Simulation summary

Q: What does r²SCAN give for titanium at the asymmetric Σ9 (111)/($\bar{1}$$\bar{1}$5)[1$\bar{1}$0] tilt boundary in face-centered cubic copper (substituting on the most compressed Cu site, one solute atom per 1.00 nm²) (remark: this method missed its lab check)?
A: The impurity segregation energy with respect to the substitutional position in bulk Cu (negative = attractive) is 0.33 eV.

Q: What does r²SCAN give for Cl at the coincidence boundary between Cu (111) and Ti (0001) (substituting on the most compressed Cu site, one solute atom per 0.66 nm², matched at 4:3 surface cells, rotated by 30°, Ti strained by -0.6% and -0.6%) (remark: not checked against measurements; an idealized interface, with no sites tried inside the Ti; a lower, rearranged form isn't counted)?
A: The impurity segregation energy with respect to the substitutional position in bulk Cu (negative = attractive) is -0.23 eV.

Task: estimate the RPBE result for Cl at the Cu/rock-salt TaN coincidence interface (Cu(111) ∥ TaN(111), Ta-terminated) (one solute atom per 0.72 nm², matched at 13:9 surface cells, rotated by 13.9°, TaN strained by -2.3% and -2.3%) (remark: not checked against measurements; an idealized interface, with no sites tried inside the TaN; the partner has distorted).
Answer: E$_{seg}$ at the most favorable segregation site, relative to a substitutional site in bulk Cu (negative if bound) -0.44 eV

Task: estimate the r²SCAN result for Sn at the Cu/α-Al$_{2}$O$_{3}$ coincidence phase boundary, (111) plane of Cu against the Al-terminated (0001) plane of α-Al$_{2}$O$_{3}$ (substituting for Cu 1.6 Å from the interface plane, one solute atom per 0.72 nm², matched at 13:4 surface cells, rotated by 13.9°, Al2O3 strained by -4.2% and -4.2%) (remark: not checked against measurements; an idealized interface, with no sites tried inside the Al2O3; the cell's two interfaces act on each other across the thin layer).
Answer: impurity segregation energy with respect to the substitutional position in bulk Cu (negative = attractive) -0.55 eV

Q: What does r²SCAN give for Pt segregant at the coincidence interface between Cu(111) and β-Si$_{3}$N$_{4}$(0001) (most stable interstitial site, one solute atom per 0.50 nm², matched at 9:1 surface cells, rotated by 0°, Si3N4 strained by -0.3% and -0.3%) (remark: not checked against measurements; an idealized interface, with no sites tried inside the Si3N4)?
A: The impurity segregation energy with respect to the substitutional position in bulk Cu (negative = attractive) is 1.22 eV.

Q: What does PBEsol give for interfacial Ru at coincident Cu(111)/w-AlN(000$\bar{1}$) (N-terminated) (one solute atom per 0.72 nm², matched at 13:9 surface cells, rotated by 13.9°, AlN strained by -2.2% and -2.2%) (remark: not checked against measurements; an idealized interface, with no sites tried inside the AlN)?
A: The E$_{seg}$ at the most favorable segregation site, relative to a substitutional site in bulk Cu (negative if bound) is -0.23 eV.

Task: estimate the RPBE result for Au at the coincidence boundary between Cu (111) and Ru (0001) (one solute atom per 0.72 nm², matched at 13:12 surface cells, rotated by 16.1°, Ru strained by -2.7% and -2.7%) (remark: not checked against measurements; an idealized interface, with no sites tried inside the Ru).
Answer: E$_{seg}$ at the most favorable segregation site, relative to a substitutional site in bulk Cu (negative if bound) -0.08 eV

Task: estimate the r²SCAN result for Al at the Cu(111)/TiN(111) coincidence interface with Ti-terminated TiN (substituting for Cu 1.1 Å from the interface plane, one solute atom per 0.66 nm², matched at 4:3 surface cells, rotated by 30°, TiN strained by -2.4% and -2.4%) (remark: not checked against measurements; an idealized interface, with no sites tried inside the TiN).
Answer: impurity segregation energy with respect to the substitutional position in bulk Cu (negative = attractive) -0.16 eV